Simulation summary

[transition-state theory on CCSD(T)//PBE0-D3(BJ)] gas-phase reaction TiCp(NMe2)3 + H2 → TiCpH(NMe2)2 + HNMe2 (remark: not checked against measurements): log10 of the rate per molecule in s⁻¹ at a co-reactant partial pressure of 100 Pa and 200 °C = -11.1, log10 of the rate per molecule in s⁻¹ at a co-reactant partial pressure of 100 Pa and 300 °C = -8.6, log10 of the rate per molecule in s⁻¹ at a co-reactant partial pressure of 100 Pa and 400 °C = -6.9
[r²SCAN] gallium arsenide, Si_As, ground-state structure at each charge state q: elastic dipole P at charge -1, Fermi level at the valence band maximum, with Pij = P δij (positive for expansion of the host) = -0.5 eV
[PBEsol on HSE06 geometries] wurtzite GaN (P63mc), interstitial Fe, charge +1, spin 3/2, about C3v symmetry, nucleus: Ga with 4 N at 1.86 to 2.09 Å and 1 Fe at 2.29 Å, 2.29 Å from the atom with the most spin, mean of 3 alike (remark: the isotropic part lacks core polarization): ⁶⁹Ga isotropic hyperfine coupling = -40.5 MHz, b(⁶⁹Ga) (axial hf term, A∥ = a + 2b) = 0.74 MHz
[detailed balance with unit sticking on r²SCAN+rVV10//rev-vdW-DF2] Si2H6 adsorbed on Mo(321) (remark: the same calculation in rev-vdW-DF2 missed its lab check on binding energies; some starts fell apart, so it may be short-lived): log10 of the desorption rate constant in s⁻¹ at 200 °C = -17.3, log10 of the desorption rate constant in s⁻¹ at 300 °C = -11.4, log10 of the desorption rate constant in s⁻¹ at 400 °C = -7.3
[r²SCAN+rVV10] Ta(110) + 3.3 Cl nm⁻² (terrace), etch step *TaCl + *Cl → TaCl2(g) (the Ta is an adatom, and takes Cl from the terrace), simulation cell with a 1.23 nm² cross-section parallel to the surface (remark: not checked against measurements): kinetic barrier = 0.38 eV, energy barrier of the back reaction from the adsorbed products = 0.49 eV
[ωB97M-V//ωB97X-D3(BJ)] gas-phase dissociation HfCpCl⁻ → HfCl⁻ + Cp (remark: not checked against measurements): dissociation energy at 0 K = 4.92 eV
[r²SCAN+rVV10] Mo(NtBu)2(NMe2)2 adsorbed on amorphous SiO2 with 4.1 F per nm², coverage 0.69 per nm², intact (remark: one small patch, and a learned potential made the glass; the surface is metastable, as it has a lower form): surface distortion energy = 2.02 eV, ΔE_def of the adsorbate = 0.75 eV, interaction energy of the strained adsorbate and surface in the distortion/interaction analysis = -3.71 eV, non-local van der Waals contribution to the adsorption energy = -0.75 eV
[rev-vdW-DF2] cyclo[C(CH2CH3)CH2CH2CHCH] adsorbed on Co(0001): shortest interfacial C–Co bond, adsorbate C to surface Co = 2.01 angstrom, d_max(C-C) within the adsorbate = 1.54 angstrom
[HSE06 on r²SCAN geometries] amorphous InGaZnO4 of low density (5.24 g/cm³), O atom (bonded to 1 In, 1 Ga and 1 Zn; 2.74 Å from the defect) at interstitial H (charge -1; as H on metal; nearest metals Zn at 1.6 Å, In at 2.0 Å, Ga at 2.9 Å, Ga at 3.1 Å and In at 3.3 Å) (remark: such values missed their lab check; a learned potential made the glass; usually not the lowest form at this charge): C_Q(¹⁷O) = 6.04 MHz
[HSE] defect complex V_O + 2 H near the heterointerface of an amorphous Al2O3 film on amorphous InGa3Zn2O8, within non-crystalline Al2O3, 5.2 Å from interface no. 1 (remark: one site in one model; a metastable level; this method missed its lab check): thermodynamic transition level ε(+1/0) relative to the valence band maximum of amorphous InGa3Zn2O8 = 2.03 eV
[r²SCAN+rVV10//rev-vdW-DF2] adsorbed W(CO)6 on Si-terminated tetragonal WSi2(112) (remark: the same calculation in rev-vdW-DF2 missed its lab check): adsorption energy, with more negative values meaning stronger binding = -0.94 eV, formation energy w.r.t. W(s) + CH4(g) + H2O(g) + H2(g) = 12.40 eV
[PBE0-D3(BJ)/SMD//B3LYP-D4] GeH(SiH3)(OH)-SiH3 + H2O2 reaction in water (Ge–Si bond oxidation, cluster model of SiGe), microsolvated by 3 additional H2O, c(etchant) = 1 mol/L, oxidation in multiple steps (remark: this method missed its lab check; the change with temperature is unreliable; ωB97M-V's barriers for Ge and SiGe are far above those from measured etch rates): log₁₀(k_TST/s⁻¹) per bond (80 °C, [etchant] = 1 M) = -1.4
[r²SCAN molecular dynamics] hydroxylated monoclinic HfO2(-111), with 2.3 terminal OH and 2.3 bridging OH per nm², then modified (OH replaced by Cl: 0.8 per nm²), recoil ejection of Cl from the surface, kick along the outward normal to the Cl atom, which has 3 Cl-Hf bonds to the surface and is outermost, 1.31 nm² cell at 0 K, one trajectory after a recoil of 6.254 eV (remark: the fragment may still share charge with the slab where its flight was stopped): maximum restoring force on the Cl atom = 1.59 eV/Å, height of the Cl atom above its initial position when the force peaks = 0.75 angstrom, outgoing angle θ_out measured from the normal as the Cl gets clear of the surface = 1 deg, kinetic energy of the outgoing chlorine atom transverse to the surface normal as it comes free = 0.00 eV, E_kin of the slab at the instant the ejected Cl clears the surface = 0.23 eV, max. displacement in the slab as the Cl gets clear = 0.39 angstrom
[LAK on r²SCAN geometries] amorphous phase of In-Ga-Zn-O with 1:4:1 cation stoichiometry, In atom (neighbours O at 2.10, 2.14, 2.18, 2.19 and 2.28 Å; nearest metal Ga at 2.97 Å; 5.08 Å from the defect) at an O vacancy (charge +1; the missing O was bonded to 1 In and 2 Ga; nearest metals In at 1.6 Å, Ga at 2.6 Å, Ga at 3.1 Å, Zn at 3.3 Å and Ga at 3.4 Å) (remark: a learned potential made the glass; this form is never the stable one in HSE06): s contribution to the local spin moment in the PAW sphere = 0.002 electrons, l = 1 projected spin population in the atom's PAW augmentation sphere = 0.000 electrons, on-site d spin population (PAW sphere) = 0.000 electrons
[BEEF-vdW on rescaled rev-vdW-DF2 geometries] O at a subsurface interstitial site of Ir(111), weakest-bound O at 10.3 atoms/nm² (6/cell), most stable site at 2.15–4.3 Å depth, others still adsorbed (remark: the same calculation in rev-vdW-DF2 missed its lab check on pure metals): relative energy vs. surface O = 2.99 eV
[HISS] near-interface oxygen vacancy in a-HfO2/a-InGa3Zn2O8, 1.0 Å into the amorphous HfO2 from interface 1, total charge 0, reaction: the O vacancy + H2 → 2 H on its cations (remark: one path at one site in one model; the H2 is bound to the site; an end point may not be fully relaxed; more than one step, with one saddle converged; the reactants have a lower arrangement; not checked against measurements): forward reaction barrier = 0.15 eV